CrB-type titanium monoboride (100) surface, 9.8 Å film by r2SCAN => vacuum work function 3.89 eV
Mn3B4 (100) surface [Immm], 5.8 Å film by PBEsol => vacuum work function 4.87 eV